Simulation summary

Compound; System; Method; Remark; Total electron-impact ionization cross section Q_ion(12 eV) [Å²]; Total electron-impact ionization cross section Q_ion(15 eV) [Å²]; Total electron-impact ionization cross section Q_ion(20 eV) [Å²]; Total electron-impact ionization cross section Q_ion(30 eV) [Å²]; Total electron-impact ionization cross section Q_ion(50 eV) [Å²]; Total electron-impact ionization cross section Q_ion(70 eV) [Å²]
gaseous AsO(OH)2; name: dihydroxooxoarsenic; binary-encounter-Bethe (BEB) theory on G0W0 levels//ωB97X-D3(BJ); not checked against measurements; 0.108; 0.784; 2.49; 5.19; 7.79; 8.61
gaseous Si3H8; name: trisilane; binary-encounter-Bethe (BEB) theory on G0W0 levels//ωB97X-D3(BJ); not checked against measurements; 0.464; 2.64; 6.43; 11.2; 13.8; 13.7
gaseous SiF2Br2; name: dibromodifluorosilane; binary-encounter-Bethe (BEB) theory on G0W0 levels//ωB97X-D3(BJ); not checked against measurements; 0.0845; 1.42; 4.03; 7.96; 11.2; 12.0
gaseous SeO2Br2; name: dibromodioxoselenium; binary-encounter-Bethe (BEB) theory on G0W0 levels//ωB97X-D3(BJ); not checked against measurements; 0.0774; 1.72; 4.82; 9.19; 12.9; 13.8
gaseous GaH2(OiPr); name: dihydrido(isopropoxo)gallium; binary-encounter-Bethe (BEB) theory on G0W0 levels//ωB97X-D3(BJ); not checked against measurements; 0.340; 1.70; 4.91; 9.51; 13.4; 14.3
gaseous SnO(OH)2; name: dihydroxooxotin; binary-encounter-Bethe (BEB) theory on G0W0 levels//ωB97X-D3(BJ); not checked against measurements; 0.254; 1.20; 3.12; 5.92; 8.49; 9.24
gaseous AlEtCl2; name: dichloro(ethyl)aluminium; binary-encounter-Bethe (BEB) theory on G0W0 levels//ωB97X-D3(BJ); not checked against measurements; 0.154; 1.94; 5.83; 11.0; 14.9; 15.5